* Sc4N2Se3 [C2/m]: DFT-r2SCAN E_form -2.00 eV atom⁻¹